First-principles data

## monoclinic ScCu<sub>2</sub>O<sub>4</sub> [C2/c, no. 15]
harmonic phonons in HSE06 (with PBEsol+U's Born charges) results
first moment of the normalized HSE06 phonon DOS: 379 1/cm
vibrational zero-point energy (ZPE) with the HSE06 hybrid functional: 70.5 meV atom⁻¹
HSE06 frequency of the lowest cell-doubling zone-boundary mode (imaginary modes shown as negative): 90 1/cm
highest phonon wavenumber from the HSE06 hybrid functional: 725 1/cm
rms vibrational amplitude of copper along a single axis at 0 K with the HSE06 hybrid functional: 0.0364 Å
Cu mean force constant ⟨F⟩ from HSE06: 359 N/m

## orthorhombic Ga<sub>2</sub>HgO<sub>4</sub> [Pnma, no. 62], (101) slab
r2SCAN results
surface energy: 0.9 J/m^2